Simulation summary

MoSeTe, neutral tellurium on the selenium site in a sheet, 36 atoms/cell by HSE06@PBE (remark: doubtful) => ionization energy 5.5 eV
BN (boron nitride) (No. 187), ultrathin sheet, 2 monolayers by LDA (remark: doubtful) => ionization energy 6.1 eV